First-principles data

* RbCoBiCl6 in P312, #149, collinear AFM, moments changing sign from one (0001) plane to the next: DFT-PBEsol average volume per atom 30.6 Å^3/atom
* SrMoSe4 in I41/amd, #141: DFT-HSE06 average volume per atom 33.5 Å^3/atom
* In5GaP3Sb3 in P3m1, #156: DFT-r2SCAN shear modulus (VRH average) 27.86 GPa, E_Hill 71.47 GPa, elastic constant C11 95.81 GPa, elastic constant C12 36.58 GPa, elastic constant C13 29.59 GPa, elastic constant C33 110.3 GPa
* Mg2ZnS2Te in P3m1, #156: DFT-r2SCAN mass density 4.280 g/cm3, ⟨d_NN⟩ 2.637 Å, lattice parameter a 3.821 Å, unit-cell parameter c 9.383 Å, ⟨d_NN⟩ (Zn site, 6-fold coordination) 2.703 Å